Computed values

When the elementary step BHCl* + * → BCl* + H* on Mo(110) is calculated with r²SCAN+rVV10//rev-vdW-DF2 (remark: not checked against measurements), the surface reaction energy ΔE, each adsorbate in its own cell is -0.15 eV.
When the elementary step N₂H₄* + * → NH₂NH* + H* on Ru(101̄5) is calculated with RPBE//rev-vdW-DF2 (remark: not checked against measurements), the surface reaction energy ΔE, each adsorbate in its own cell is -0.41 eV.
When the reaction Si-N + H2O → Si-OH + H-N of one molecule with one Si-N bond in non-crystalline SiOCN with 11 atom % H (represented by Si₄₀O₄₀N₁₈C₁₀H₁₄) (at one 1.73 Å bond picked for a low transition state, with the attacked Si bonded to 2 O, 1 N and 1 C, and the leaving N to 3 Si at angles of 107° and 135° to the bond) is calculated with r²SCAN on r²SCAN+rVV10 geometries (remark: the same calculation in r2SCAN+rVV10 missed its lab check on reaction energies; the glass is a bond-switching model; the attacked bond doesn't fully break), the ΔE_rxn (vs. free molecule + empty glass, negative = favourable) is 0.42 eV.
We ran ωB97M-V//r²SCAN+rVV10 on the reaction O-[C3H9Si]* + Hf(MeCp)2Me2 → O-Hf(MeCp)2Me* + [C3H9Si]Me (Hf(MeCp)2Me2 = dimethylbis(methylcyclopentadienyl)hafnium) at a full inhibitor layer of (dimethylamino)trimethylsilane (bound by SiMe3(NMe2) + H* → SiC3H9* + C2H7N; 2.8 per nm²), less one molecule per cell, on amorphous SiO₂ surface bearing 4.1 OH groups per nm² (1.45 nm² cell) (remark: not checked against measurements; one patch of a glass that a learned potential made; the slab has a lower form) and found that its energy change of reaction from isolated reactants to adsorbed products is -1.50 eV and its ΔE, separated reactants → separated products is -0.97 eV.
We ran r²SCAN+rVV10//rev-vdW-DF2 on the Ir(CH₂CHCH₂)* + O* → Ir(CH₂CHCH)* + OH* step on the (111) surface of Ir (remark: this method puts whole depositions too far uphill) and found that its surface reaction energy ΔE, each adsorbate in its own cell is 0.49 eV.
We ran optB88-vdW//rev-vdW-DF2 on H₂O* + I* → HI* + OH* on the Si-terminated PtSi(011) surface (b < a < c) (remark: not checked against measurements) and found that its surface reaction energy ΔE, each adsorbate in its own cell is 0.29 eV.
We ran optB88-vdW//r²SCAN+rVV10 on the reaction Mo(CO)6 → MoC6O6(NH2)* (in which the surface's Si-N bond parts, with what it took from the surface in brackets) at a full inhibitor layer of butanal (bound by butanal → C4H8O*; 0.9 per nm²) on amorphous Si₃N₄ with surface densities of 4.3 NH₂ and 4.3 NH per nm² (1.16 nm² cell) (remark: not checked against measurements; its edge-sharing tetrahedra may be unusually reactive; one patch of a glass that a learned potential made; the slab has a lower form) and found that its energy change of reaction from isolated reactants to adsorbed products is -0.57 eV.
We ran HSE06-D3(BJ)//r²SCAN+rVV10 on the ligand transfer F* + HCl → Cl* + HF, which hands Cl to a top Hf atom (originally bonded to 5 F and 3 O) on F-terminated m-HfO₂(1̄11) (18.3 F nm⁻²) (1.31 nm² cell) (remark: not checked against measurements; the ligand ends on another atom; the starting site has a lower form; the surface is metastable, as it has a lower form) and found that its E_rxn, isolated reactants to isolated products is 0.26 eV.
We ran optB88-vdW//rev-vdW-DF2 on the reaction Rh(CH2CHCH2)(CO)2* → Rh(CO)2* + CH2CHCH2* on Rh(111) (remark: this method puts whole depositions too far uphill) and found that its surface reaction energy ΔE, each adsorbate in its own cell is -0.08 eV.